compound & symmetry & functional & bulk modulus [GPa] \\
\hline
orthorhombic TaSi & #65 & PET-OMAD-S (machine-learned potential) & 189 \\